DFT results

When Be at the C position in 4H-silicon carbide (4H polytype, charge +1, spin 3/2, on the quasi-cubic site of C, about C3v symmetry, nucleus: C with 4 Si at 1.87 to 1.89 Å, 3.12 Å from the atom with the most spin, mean of 6 alike) is calculated with PBEsol on HSE06 geometries (remark: this charge is never the stable one), the ¹³C isotropic hyperfine parameter a_iso is 4.35 MHz, the axial component b of the carbon-13 hyperfine tensor (A∥ = a + 2b) is 2.33 MHz and the spin density integrated over the atom's Voronoi cell is 0.071 electrons. When a substitutional Cd atom in cubic carbon (No. 227) (charge 0, spin 1, about C3v symmetry, nucleus: C with 4 C at 1.52 to 1.54 Å, 3.68 Å from the atom with the most spin, mean of 6 alike) is calculated with PBEsol on HSE06 geometries, the ¹³C isotropic hyperfine parameter a_iso is 3.01 MHz, the axial component b of the carbon-13 hyperfine tensor (A∥ = a + 2b) is 0.76 MHz and the spin density integrated over the atom's Voronoi cell is 0.010 electrons.